Simulation summary

Q: What does DFT-r2SCAN give for BaCuPS4 (I-4)?
A: The cell volume per atom is 26.2 Å³ per atom.

Task: estimate the rev-vdW-DF2 result for TiMo3Se2Te6 (P3m1).
Answer: cell volume per atom 24.5 Å³ per atom

Q: What does DFT-PBEsol give for BaYSe2Cl (P4/mmm)?
A: The cell volume per atom is 30.5 Å³ per atom.

Q: What does MACE-MPA-0 (machine-learned potential) give for Mg4SnO5 (I4)?
A: The cell volume per atom is 11.9 Å³ per atom.